First-principles data

We ran r2SCAN+rVV10 on CrSeS (P6_3mc, No. 186) (at 600 K) and found that its third-order force as a percentage of the second-order force for classical thermal displacements is 22, its four-phonon scattering as a percentage of all scattering of heat-carrying phonons is 8 and its Wigner coherence term as a percentage of total κL is 0.00.
We ran r2SCAN+U on MnSc2TeO8 (Cmmm, No. 65) (at 300 K) and found that its third-order force as a percentage of the second-order force for classical thermal displacements is 13, its four-phonon scattering as a percentage of all scattering of heat-carrying phonons is 4 and its Wigner coherence term as a percentage of total κL is 2.
We ran r²SCAN on Sr2Cu(PO4)2 (C2/m, No. 12) (at 300 K) and found that its third-order force as a percentage of the second-order force for classical thermal displacements is 14, its four-phonon scattering as a percentage of all scattering of heat-carrying phonons is 14 and its Wigner coherence term as a percentage of total κL is 8.
When Ba3YInS6 (R-3c) (at 300 K) is calculated with r2SCAN+rVV10, the third-order force as a percentage of the second-order force for classical thermal displacements is 18, the four-phonon scattering as a percentage of all scattering of heat-carrying phonons is 4 and the Wigner coherence term as a percentage of total κL is 12.
We ran r²SCAN on AgSi2BO6 (C2/c, No. 15) (at 300 K) and found that its third-order force as a percentage of the second-order force for classical thermal displacements is 13, its four-phonon scattering as a percentage of all scattering of heat-carrying phonons is 16 and its Wigner coherence term as a percentage of total κL is 16.
We ran r²SCAN on Gd3InO6 (Cmc2_1, No. 36) (at 600 K) and found that its third-order force as a percentage of the second-order force for classical thermal displacements is 24, its four-phonon scattering as a percentage of all scattering of heat-carrying phonons is 12 and its Wigner coherence term as a percentage of total κL is 24.
When Ba4AgAuO6 (Cmcm, No. 63) (at 600 K) is calculated with r²SCAN, the third-order force as a percentage of the second-order force for classical thermal displacements is 27, the four-phonon scattering as a percentage of all scattering of heat-carrying phonons is 16 and the Wigner coherence term as a percentage of total κL is 27.
We ran r2SCAN+rVV10 on RbMnAs (P4/nmm) (at 300 K) and found that its third-order force as a percentage of the second-order force for classical thermal displacements is 22, its four-phonon scattering as a percentage of all scattering of heat-carrying phonons is 8 and its Wigner coherence term as a percentage of total κL is 1.
We ran r²SCAN on Sr3ScIrO6 (R-3c, No. 167) (at 600 K) and found that its third-order force as a percentage of the second-order force for classical thermal displacements is 21, its four-phonon scattering as a percentage of all scattering of heat-carrying phonons is 10 and its Wigner coherence term as a percentage of total κL is 16.
We ran r²SCAN on LiH2AsO4 (Pna2_1, No. 33) (at 300 K) and found that its third-order force as a percentage of the second-order force for classical thermal displacements is 18, its four-phonon scattering as a percentage of all scattering of heat-carrying phonons is 31 and its Wigner coherence term as a percentage of total κL is 30.
We ran r2SCAN+rVV10 on PdSiSe3 (C2/m) (at 600 K) and found that its third-order force as a percentage of the second-order force for classical thermal displacements is 23, its four-phonon scattering as a percentage of all scattering of heat-carrying phonons is 21 and its Wigner coherence term as a percentage of total κL is 2.
When KYbS2 (R-3m, No. 166) (at 300 K) is calculated with r²SCAN, the third-order force as a percentage of the second-order force for classical thermal displacements is 21, the four-phonon scattering as a percentage of all scattering of heat-carrying phonons is 11 and the Wigner coherence term as a percentage of total κL is 1.
We ran r²SCAN on Sc3ZrO6 (P21/m) (at 300 K) and found that its third-order force as a percentage of the second-order force for classical thermal displacements is 14, its four-phonon scattering as a percentage of all scattering of heat-carrying phonons is 3 and its Wigner coherence term as a percentage of total κL is 6.
We ran r²SCAN on MoTeO6 (R-3) (at 600 K) and found that its third-order force as a percentage of the second-order force for classical thermal displacements is 19, its four-phonon scattering as a percentage of all scattering of heat-carrying phonons is 9 and its Wigner coherence term as a percentage of total κL is 7.
We ran r2SCAN+rVV10 on SnS2 (R-3m, No. 166) (at 600 K) and found that its third-order force as a percentage of the second-order force for classical thermal displacements is 22, its four-phonon scattering as a percentage of all scattering of heat-carrying phonons is 7 and its Wigner coherence term as a percentage of total κL is 3.
When FeON (I4/mmm, No. 139) (at 300 K) is calculated with r²SCAN, the third-order force as a percentage of the second-order force for classical thermal displacements is 18, the four-phonon scattering as a percentage of all scattering of heat-carrying phonons is 14 and the Wigner coherence term as a percentage of total κL is 8.
We ran r²SCAN on CuPdO2 (Pmna, No. 53) (at 300 K) and found that its third-order force as a percentage of the second-order force for classical thermal displacements is 16, its four-phonon scattering as a percentage of all scattering of heat-carrying phonons is 10 and its Wigner coherence term as a percentage of total κL is 0.00.
When half-Heusler TbNiSb (F-43m) (at 600 K) is calculated with r²SCAN, the third-order force as a percentage of the second-order force for classical thermal displacements is 20, the four-phonon scattering as a percentage of all scattering of heat-carrying phonons is 14 and the Wigner coherence term as a percentage of total κL is 3.
When V2O3F (Imma, No. 74) (at 300 K) is calculated with r2SCAN+U, the third-order force as a percentage of the second-order force for classical thermal displacements is 15, the four-phonon scattering as a percentage of all scattering of heat-carrying phonons is 5 and the Wigner coherence term as a percentage of total κL is 3.
When MgSiAsP (I2_12_12_1, No. 24) (at 600 K) is calculated with r²SCAN, the third-order force as a percentage of the second-order force for classical thermal displacements is 24, the four-phonon scattering as a percentage of all scattering of heat-carrying phonons is 14 and the Wigner coherence term as a percentage of total κL is 2.
When ScGa7N8 (Cm) (at 600 K) is calculated with r²SCAN, the third-order force as a percentage of the second-order force for classical thermal displacements is 20 and the four-phonon scattering as a percentage of all scattering of heat-carrying phonons is 9.
We ran r²SCAN on MgS (R3m, No. 160) (at 600 K) and found that its third-order force as a percentage of the second-order force for classical thermal displacements is 29, its four-phonon scattering as a percentage of all scattering of heat-carrying phonons is 23 and its Wigner coherence term as a percentage of total κL is 2.
We ran r²SCAN on Lu3ScO6 (R-3, No. 148) (at 300 K) and found that its third-order force as a percentage of the second-order force for classical thermal displacements is 14, its four-phonon scattering as a percentage of all scattering of heat-carrying phonons is 3 and its Wigner coherence term as a percentage of total κL is 3.
When langasite-type Ba3Zn3(TeO6)(PO4)2 (at 300 K) is calculated with r²SCAN, the third-order force as a percentage of the second-order force for classical thermal displacements is 14, the four-phonon scattering as a percentage of all scattering of heat-carrying phonons is 14 and the Wigner coherence term as a percentage of total κL is 22.